First-principles data

compound	symmetry	system	method	remark	result
tetragonal URh2Ge2 (100)	P4/nmm	8.3 Å thick film	PBEsol	not the ground state	density of states within about 0.2 eV of the Fermi energy 1.583 states/eV per atom; spin polarization P close to the Fermi level 66.73 %; largest local spin magnetic moment μ_spin 1.742 μB
tetragonal NbMo8 (110)	I4/mmm	13.3 Å thick film	LDA	-	density of states within about 0.2 eV of the Fermi energy 0.755 states/eV per atom
tetragonal Au2GaSb	I-42d	-	HISS	-	density of states within about 0.2 eV of the Fermi energy 0.336 states/eV per atom
tetragonal SrAuZn3 (100)	I4mm	6.4 Å thick film	vdW-DF3-opt1	doubtful	density of states within about 0.2 eV of the Fermi energy 0.549 states/eV per atom
tetragonal YNi2Al2 (100)	I4/mmm	6.0 Å thick film	PBEsol	doubtful	density of states within about 0.2 eV of the Fermi energy 0.787 states/eV per atom
tetragonal MgTiIrPt (100)	I-4m2	8.3 Å thick film	HSE06	-	density of states within about 0.2 eV of the Fermi energy 0.573 states/eV per atom
cubic Pd4Al (001)	P2_13	9.9 Å thick film	HSE06	-	density of states within about 0.2 eV of the Fermi energy 0.268 states/eV per atom
tetragonal Y5RhPd4 (110)	P4/mmm	4.9 Å thick film	PBEsol	doubtful	density of states within about 0.2 eV of the Fermi energy 0.704 states/eV per atom